{"compound": "PtPd5Gd2", "space_group": "P4/mmm, no. 123", "method": "DFT-r2SCAN", "remark": "the crystal is unstable", "energy change ΔE on giving off solid Gd [eV per atom]": 3.33}
{"compound": "BeCoSi", "space_group": "P4/nmm, no. 129", "system": "no spin", "method": "DFT-r2SCAN", "ΔEf [eV per atom]": -0.20}
{"compound": "ZrCo", "space_group": "Cmcm", "system": "(010) surface", "method": "DFT-r2SCAN", "specific surface energy [J/m²]": 1.60}
{"compound": "YScO3", "space_group": "R3c", "method": "DFT-r2SCAN", "crystallographic density Dx [g/cm3]": 4.71, "energy above the lowest-energy combination of other phases [meV atom⁻¹]": 36, "cohesive energy [eV per atom]": 7.17, "measured": "YScO3 (perovskite, Pnma): density = 4.931 g/cm³ (from unit-cell volume)"}
{"compound": "FeCdO2", "space_group": "C2/m, no. 12", "method": "r2SCAN+U", "ΔEf [eV per atom]": -1.34}
{"compound": "TlI7", "space_group": "P21212, no. 18", "method": "r2SCAN+rVV10", "ΔEf [eV per atom]": -0.17}
{"compound": "KIO4", "space_group": "P2/c, no. 13", "method": "DFT-HSE06", "calculated minimum direct band gap [eV]": 3.37}
{"compound": "PbGeTeS", "space_group": "R3m, no. 160", "method": "DFT-PBE", "mean atomic volume [Å^3/atom]": 28.1}
{"compound": "lepidocrocite-type VO2H", "space_group": "Cmc21, no. 36", "method": "r2SCAN+U+rVV10", "maximum on-site magnetic moment [Bohr magnetons]": 1.51, "magnetization [T]": 0.00, "energy of the lowest non-ferromagnetic order relative to the ferromagnetic state [meV per magnetic atom]": -18}
{"compound": "tetragonal PbSnF4", "space_group": "P4/nmm", "method": "DFT-PBE", "magnetic moment [μB/atom]": 0.00}
{"compound": "Cu4La2Ba2O9", "space_group": "P4mm, no. 99", "method": "DFT-r2SCAN", "mean atomic volume [Å^3/atom]": 14.1}
{"compound": "Fe3V3B2C", "space_group": "P-62m, no. 189", "method": "DFT-PBE", "crystallographic density Dx [g/cm3]": 6.97, "energy above the lowest-energy combination of other phases [meV atom⁻¹]": 59, "cohesive energy [eV per atom]": 6.14, "DOS(EF) [per eV per atom]": 0.60}
{"compound": "FeK2IO6", "space_group": "R-3m, no. 166", "method": "DFT-HSE06", "calculated minimum direct band gap [eV]": 2.92, "crystallographic density Dx [g/cm3]": 4.44}
{"compound": "NbRbF6", "space_group": "Fm-3m, no. 225", "method": "DFT-PBE", "crystallographic density Dx [g/cm3]": 2.23, "cohesive energy [eV per atom]": 5.03}
{"compound": "Hg2NiPd3S6", "space_group": "P-3m1", "method": "r2SCAN+rVV10", "ΔEf [eV per atom]": -0.39}
{"compound": "Sc2S3", "space_group": "Fddd, no. 70", "system": "no spin", "method": "DFT-r2SCAN", "ΔEf [eV per atom]": -2.20, "measured": "Sc2S3 (Fddd): formation enthalpy = -1171.5 kJ/mol (298 K)"}